Task: estimate the DFT (r2SCAN) result for a (001) slab of MgSe2 (C2/m) (9.7 Å film) (remark: doubtful).
Answer: surface energy 0.42 J/m²

Q: What does HISS give for a (11-20) slab of C2N2NbZr3 (P-6m2) (7.9 Å film)?
A: The calculated band gap is 0.00 eV.

Task: estimate the r²SCAN+rVV10 result for OPb (P6_3mc).
Answer: lattice constant a 3.982 Å, lattice constant c 12.19 Å, density 8.857 g/cm³, mean distance to the nearest neighbour 2.244 Å and mean spacing of the layers 6.095 Å
Measurements on OPb (phase not stated) find a density of 9.14 g/cm³ (298 K).

Q: What does DFT-PBEsol give for a (100) slab of AlAsIn2N2 (Imm2) (3.7 Å film)?
A: The surface energy is 0.66 J/m².

Task: estimate the SevenNet-l3i5 (machine-learned potential) result for Ni_Ir in Al4IrSi2Y (P4/mmm) (1 in 4).
Answer: substitution energy 1.32 eV

Q: What does HISS give for Bi_Ti in B2O6SnTi (R-3) (1 in 4)?
A: The net spin moment of the cell is 1 μB and the largest spin moment on one atom is 0.233 μB.

Task: estimate the r²SCAN+rVV10 result for V_O^{0} (site 3 of 3) in La2MoO6 (P2_1/c) (36-atom cell) (remark: doubtful: a label or description may not fit the structure that was computed).
Answer: net spin moment of the cell 2 μB and largest spin moment on one atom 0.472 μB

Q: What does DFT-PBEsol give for V_Sc^{0} in PdPtScZn (I-4m2) (32-atom cell)?
A: The density of states within about 0.4 eV of the Fermi level is 0.333 states/eV per atom.

Task: estimate the hybrid DFT (HSE06) result for a (10-11) slab of Hf2Ir3Y2 (R-3m) (3.9 Å film).
Answer: density of states within about 0.2 eV of the Fermi level 0.665 states/eV per atom

Task: estimate the DFT (r2SCAN) result for a (110) slab of CaCu2Ga4Y (Amm2) (7.1 Å film).
Answer: mean distance to the nearest neighbour 2.555 Å, distance between the film's outermost nuclei 6.713 Å and shortest distance between two atoms 2.434 Å

Task: estimate the DFT (r2SCAN) result for a (100) film of CaPtAl (about 7 Å thick, with Ga for the outermost Al).
Answer: work function 3.98 eV

Task: estimate the DFT (r2SCAN) result for F substituting for O in LaTiO3 (R-3c) (1 in 18).
Answer: lattice constant a 5.606 Å, lattice constant c 13.68 Å, mean distance from the doped site to its 2 nearest neighbours 2.163 Å and change in volume per atom 1.235 %

Task: estimate the DFT-PBEsol result for Al_Ge (site 3 of 5) in Ge5S3SnTe3 (P1) (1 in 10).
Answer: substitution energy -0.42 eV

Q: What does HSE06+D3 give for a sheet of Al2S2Se (C2/m) (1 layer)?
A: The calculated smallest direct gap is 3.698 eV.

Task: estimate the hybrid DFT (HSE06) result for Ti3Si (Cmcm).
Answer: density of states within about 0.4 eV of the Fermi level 0.616 states/eV per atom

Q: What does PET-MAD-S 1.6 (machine-learned potential) give for V_Ca^{0} in CaGeRhSi2 (I4mm) (25-atom cell, from the pure elements)?
A: The defect formation energy is 3.37 eV.

Task: estimate the BEEF-vdW result for a (010) slab of PtSr2Zn (P2_1/m) (6.6 Å film) (remark: doubtful: it includes the strain energy of another functional's geometry).
Answer: surface energy 0.59 J/m²

Q: What does HSE12s give for a (11-20) slab of CaHfN2 (R-3m) (11.4 Å film)?
A: The electron affinity is 1.89 eV.

Q: What does hybrid DFT (HSE06) give for a (100) slab of O2V (P-1) (13.8 Å film)?
A: The ionization potential is 5.31 eV.

Task: estimate the DFT-PBEsol result for the (11-20) surface of Rb2K2CdP2 (R-3m) (11.6 Å film).
Answer: electron affinity 2.08 eV

Q: What does vdW-DF3-opt1 give for Ag2Na4PSb (Amm2)?
A: The calculated widest gap near the Fermi level is 0.633 eV and the calculated gap between filled and empty levels is 0.633 eV.

Q: What does DFT (r2SCAN) give for a (100) slab of Bi2In3Sr2 (C2/m) (16.8 Å film)?
A: The mean distance to the nearest neighbour is 3.184 Å, the distance between the film's outermost nuclei is 15.14 Å and the shortest distance between two atoms is 2.924 Å.

Task: estimate the DFT-PBEsol result for a (110) film of VMnAl2 (about 12 Å thick, with Ga for the outermost Al) (remark: doubtful).
Answer: work function 4.56 eV

Task: estimate the HSEsol result for a (010) slab of InN6Sc2Y3 (Cmmm) (21.3 Å film).
Answer: electron affinity 2.71 eV